polar orthorhombic (Pca21) HfO2 with Gd on 6.25% of the cation sites and compensating vacancies on 1.56% of the O sites, (001) film at -2% biaxial strain, one quasi-random Hf30Gd2O63 cell, lowest unconstrained path found for polarization reversal in 32 formula units; r²SCAN+rVV10 (remark: not checked against measurements; the path passes a structure below both polar states); ferroelectric switching energy barrier 30.0 meV per formula unit
polar orthorhombic Hf<sub>0.5</sub>Zr<sub>0.5</sub>O<sub>2</sub> (space group Pca2_1) with 3.12% of the cations replaced by Sc and 1.56% of the anions replaced by F, stress-free, one quasi-random Zr16Hf15ScO63F cell, uniform polarization reversal with oxygen crossing the cation planes, through Pbcm; PBEsol (remark: not checked against measurements); ferroelectric switching energy barrier 147.2 meV per formula unit; energy difference between the reversed and initial states at fixed dopant positions 0.5 meV per formula unit; c-axis spontaneous polarization, half the polarization change on switching 66.1 μC cm⁻²
polar orthorhombic Hf<sub>0.5</sub>Zr<sub>0.5</sub>O<sub>2</sub> (space group Pca2_1) with 12.5% of the cations replaced by Y and 6.25% of the anions replaced by F, stress-free, one quasi-random Hf14Zr14Y4O60F4 cell, uniform polarization reversal with oxygen crossing the cation planes, through Pbcm; r²SCAN+rVV10 (remark: not checked against measurements); ferroelectric switching energy barrier 141.7 meV per formula unit; energy difference between the reversed and initial states at fixed dopant positions 6.4 meV per formula unit; c-axis spontaneous polarization, half the polarization change on switching 64.1 μC cm⁻²
polar orthorhombic Hf<sub>0.25</sub>Zr<sub>0.75</sub>O<sub>2</sub> (space group 29) with a cation-site Si fraction of 6.25%, stress-free, one quasi-random Zr23Hf7Si2O64 cell, uniform polarization reversal through the tetragonal structure; r2SCAN (remark: not checked against measurements; a more distorted form of the stress-free polar phase is lower); ferroelectric switching energy barrier 15.6 meV per formula unit; energy difference between the reversed and initial states at fixed dopant positions 13.8 meV per formula unit; c-axis spontaneous polarization, half the polarization change on switching 37.4 μC cm⁻²
polar orthorhombic (Pca21) HfO2 with Sc on 6.25% of the cation sites and compensating vacancies on 1.56% of the O sites, (111) film at 0% biaxial strain, one quasi-random Hf30Sc2O63 cell, uniform polarization reversal with oxygen crossing the cation planes, through Pbcm; HSE06 on r²SCAN+rVV10 geometries (remark: not checked against measurements); ferroelectric switching energy barrier 193.3 meV per formula unit
wurtzite-structure AlN containing 8.33 at.% zinc and 8.33 at.% hafnium relative to total cations, (0001) film at -2% biaxial strain, one quasi-random Al40Zn4Hf4N48 cell, lowest unconstrained path found for polarization reversal in 48 formula units; PBEsol (remark: not checked against measurements); ferroelectric switching energy barrier 92.7 meV per formula unit
wurtzite-structure Al<sub>0.67</sub>Sc<sub>0.33</sub>N containing 8.33 at.% zinc and 8.33 at.% silicon relative to total cations, stress-free, one quasi-random Al24Sc16Si4Zn4N48 cell, uniform polarization reversal through the layered hexagonal structure; LDA (remark: not checked against measurements); ferroelectric switching energy barrier 75.2 meV per formula unit; energy difference between the reversed and initial states at fixed dopant positions 3.6 meV per formula unit; c-axis spontaneous polarization, half the polarization change on switching 111.5 μC cm⁻²
Y-doped polar orthorhombic HfO<sub>2</sub> (Pca2₁) with Y on 6.25% of cation sites and charge-compensating vacancies on 1.56% of O sites, (001) film at +3% biaxial strain, one quasi-random Hf30Y2O63 cell, uniform polarization reversal with oxygen crossing the cation planes, through Pbcm; LDA (remark: not checked against measurements); ferroelectric switching energy barrier 154.9 meV per formula unit; energy difference between the reversed and initial states at fixed dopant positions 3.9 meV per formula unit; c-axis spontaneous polarization, half the polarization change on switching 69.3 μC cm⁻²
Tm-doped polar orthorhombic HfO<sub>2</sub> (Pca2₁) with Tm on 6.25% of cation sites and charge-compensating vacancies on 1.56% of O sites, stress-free, one quasi-random Hf30Tm2O63 cell, uniform polarization reversal through the tetragonal structure; r²SCAN+rVV10 (remark: not checked against measurements; the tetragonal structure is distorted); ferroelectric switching energy barrier 66.0 meV per formula unit; energy difference between the reversed and initial states at fixed dopant positions 14.3 meV per formula unit; c-axis spontaneous polarization, half the polarization change on switching 49.6 μC cm⁻²
wurtzite-structure AlN containing 8.33 at.% magnesium and 8.33 at.% silicon relative to total cations, (0001) film at +2% biaxial strain, one quasi-random Al40Mg4Si4N48 cell, uniform polarization reversal through the layered hexagonal structure; PBEsol (remark: not checked against measurements); ferroelectric switching energy barrier 242.2 meV per formula unit; energy difference between the reversed and initial states at fixed dopant positions 2.1 meV per formula unit; c-axis spontaneous polarization, half the polarization change on switching 124.3 μC cm⁻²
w-BeO:Zn with Zn at 8.33% of cation sites, stress-free, one quasi-random Be44Zn4O48 cell, uniform polarization reversal through the layered hexagonal structure; PBEsol (remark: not checked against measurements); ferroelectric switching energy barrier 278.1 meV per formula unit; energy difference between the reversed and initial states at fixed dopant positions 0.1 meV per formula unit
wurtzite-structure Al<sub>0.67</sub>Sc<sub>0.33</sub>N containing 4.17 at.% zinc and 4.17 at.% silicon relative to total cations, stress-free, one quasi-random Al28Sc16Si2Zn2N48 cell, uniform polarization reversal through the layered hexagonal structure; PBEsol (remark: not checked against measurements); ferroelectric switching energy barrier 59.8 meV per formula unit; energy difference between the reversed and initial states at fixed dopant positions 3.4 meV per formula unit; c-axis spontaneous polarization, half the polarization change on switching 111.0 μC cm⁻²
wurtzite-structure AlN containing 16.7 at.% calcium and 16.7 at.% zirconium relative to total cations, (0001) film at -3% biaxial strain, one quasi-random Al32Ca8Zr8N48 cell, lowest unconstrained path found for polarization reversal in 48 formula units; r2SCAN (remark: not checked against measurements); ferroelectric switching energy barrier 33.8 meV per formula unit
polar orthorhombic HfO<sub>2</sub> (space group 29) with a cation-site Ce fraction of 12.5%, (111) film at +2% biaxial strain, one quasi-random Hf28Ce4O64 cell, uniform polarization reversal through the tetragonal structure; PBEsol (remark: not checked against measurements); ferroelectric switching energy barrier 40.0 meV per formula unit; energy difference between the reversed and initial states at fixed dopant positions -2.4 meV per formula unit; c-axis spontaneous polarization, half the polarization change on switching 43.7 μC cm⁻²
polar orthorhombic (Pca21) ZrO2 with uncompensated vacancies on 3.12% of the O sites, (001) film at 0% biaxial strain, Zr32O62 cell, lowest unconstrained path found for polarization reversal in 32 formula units; r²SCAN+rVV10 (remark: not checked against measurements; a path that begins at a vacancy wasn't tried); ferroelectric switching energy barrier 35.2 meV per formula unit
wurtzite Al0.75Sc0.25N with compensating vacancies on 2.08% of the cation sites and compensating vacancies on 2.08% of the N sites, stress-free, one quasi-random Al35Sc12N47 cell, lowest unconstrained path found for polarization reversal in 48 formula units; r²SCAN+rVV10 (remark: not checked against measurements); ferroelectric switching energy barrier 55.9 meV per formula unit
Sc-doped polar orthorhombic ZrO<sub>2</sub> (Pca2₁) with Sc on 12.5% of cation sites and charge-compensating vacancies on 3.12% of O sites, (111) film at 0% biaxial strain, one quasi-random Zr28Sc4O62 cell, lowest unconstrained path found for polarization reversal in 32 formula units; HSE06 on r²SCAN+rVV10 geometries (remark: not checked against measurements; the polar phase is strongly distorted); ferroelectric switching energy barrier 10.9 meV per formula unit
wurtzite-structure GaN containing 12.5 at.% lithium and 12.5 at.% phosphorus relative to total cations, stress-free, one quasi-random Ga36Li6P6N48 cell, uniform polarization reversal through the layered hexagonal structure; HSE06 on r²SCAN+rVV10 geometries (remark: not checked against measurements); ferroelectric switching energy barrier 368.8 meV per formula unit
polar orthorhombic ZrO<sub>2</sub> (space group 29) with a cation-site Ce fraction of 6.25%, (111) film at +1% biaxial strain, one quasi-random Zr30Ce2O64 cell, uniform polarization reversal with oxygen crossing the cation planes, through Pbcm; r²SCAN+rVV10 (remark: not checked against measurements); ferroelectric switching energy barrier 139.2 meV per formula unit; energy difference between the reversed and initial states at fixed dopant positions -2.7 meV per formula unit; c-axis spontaneous polarization, half the polarization change on switching 69.9 μC cm⁻²; P<sub>s</sub> along the film normal 40.3 μC cm⁻²
wurtzite-structure AlN containing 4.17 at.% boron and 4.17 at.% yttrium relative to total cations, stress-free, one quasi-random Al44B2Y2N48 cell, lowest unconstrained path found for polarization reversal in 48 formula units; r2SCAN (remark: not checked against measurements); ferroelectric switching energy barrier 71.3 meV per formula unit
polar orthorhombic (Pca21) Hf0.5Zr0.5O2 with Zn on 3.12% of the cation sites and W on 3.12% of the cation sites, stress-free, one quasi-random Hf15Zr15ZnWO64 cell, lowest unconstrained path found for polarization reversal in 32 formula units; r²SCAN+rVV10 (remark: not checked against measurements); ferroelectric switching energy barrier 38.3 meV per formula unit
polar orthorhombic (Pca21) HfO2 with Pr on 6.25% of the cation sites and compensating vacancies on 1.56% of the O sites, stress-free, one quasi-random Hf30Pr2O63 cell, uniform polarization reversal with oxygen crossing the cation planes, through Pbcm; HSE06 on r²SCAN+rVV10 geometries (remark: not checked against measurements); ferroelectric switching energy barrier 180.5 meV per formula unit
polar orthorhombic (Pca21) ZrO2 with S on 1.56% of the anion sites, stress-free, Zr32O63S cell, uniform polarization reversal with the polar and spacer layers swapping roles; PBEsol (remark: not checked against measurements; the saddle didn't fully converge); ferroelectric switching energy barrier 53.1 meV per formula unit
orthorhombic Pca2₁ ZrO<sub>2</sub>, (011) film at +3% biaxial strain, uniform polarization reversal through the tetragonal structure; PBEsol (remark: not checked against measurements; the tetragonal structure is distorted); ferroelectric switching energy barrier 38.7 meV per formula unit; c-axis spontaneous polarization, half the polarization change on switching 44.7 μC cm⁻²
polar orthorhombic (Pca21) Hf0.5Zr0.5O2 with Lu on 6.25% of the cation sites and compensating vacancies on 1.56% of the O sites, (001) film at -2% biaxial strain, one quasi-random Hf15Zr15Lu2O63 cell, uniform polarization reversal through the tetragonal structure; HSE06 on r²SCAN+rVV10 geometries (remark: not checked against measurements); ferroelectric switching energy barrier 42.1 meV per formula unit
polar orthorhombic (Pca21) Hf0.25Zr0.75O2 with Ga on 6.25% of the cation sites and compensating vacancies on 1.56% of the O sites, stress-free, one quasi-random Zr23Hf7Ga2O63 cell, lowest unconstrained path found for polarization reversal in 32 formula units; PBEsol (remark: not checked against measurements); ferroelectric switching energy barrier 26.8 meV per formula unit
w-ZnS:Cd with Cd at 4.17% of cation sites, stress-free, one quasi-random Zn46Cd2S48 cell, uniform polarization reversal through the layered hexagonal structure; PBEsol (remark: not checked against measurements); ferroelectric switching energy barrier 334.8 meV per formula unit; energy difference between the reversed and initial states at fixed dopant positions 0.0 meV per formula unit; c-axis spontaneous polarization, half the polarization change on switching 63.9 μC cm⁻²
Sc-doped polar orthorhombic HfO<sub>2</sub> (Pca2₁) with Sc on 12.5% of cation sites and charge-compensating vacancies on 3.12% of O sites, (111) film at 0% biaxial strain, one quasi-random Hf28Sc4O62 cell, lowest unconstrained path found for polarization reversal in 32 formula units; LDA (remark: not checked against measurements); ferroelectric switching energy barrier 23.7 meV per formula unit
Y-doped polar orthorhombic Hf<sub>0.75</sub>Zr<sub>0.25</sub>O<sub>2</sub> (Pca2₁) with Y on 12.5% of cation sites and charge-compensating vacancies on 3.12% of O sites, stress-free, one quasi-random Hf21Zr7Y4O62 cell, uniform polarization reversal through the tetragonal structure; r²SCAN+rVV10 (remark: not checked against measurements); ferroelectric switching energy barrier 35.1 meV per formula unit; energy difference between the reversed and initial states at fixed dopant positions 32.4 meV per formula unit; c-axis spontaneous polarization, half the polarization change on switching 37.0 μC cm⁻²
wurtzite-structure AlN containing 12.5 at.% lithium and 25 at.% silicon relative to total cations, stress-free, one quasi-random Al30Si12Li6N48 cell, lowest unconstrained path found for polarization reversal in 48 formula units; r2SCAN (remark: not checked against measurements); ferroelectric switching energy barrier 83.9 meV per formula unit
wurtzite-structure GaN containing 4.17 at.% zinc and 4.17 at.% tin relative to total cations, stress-free, one quasi-random Ga44Zn2Sn2N48 cell, lowest unconstrained path found for polarization reversal in 48 formula units; r²SCAN+rVV10 (remark: not checked against measurements); ferroelectric switching energy barrier 115.2 meV per formula unit
wurtzite ZnO with Li on 25% of the cation sites and Al on 25% of the cation sites, stress-free, one quasi-random Zn24Li12Al12O48 cell, lowest unconstrained path found for polarization reversal in 48 formula units; PBEsol (remark: not checked against measurements); ferroelectric switching energy barrier 33.5 meV per formula unit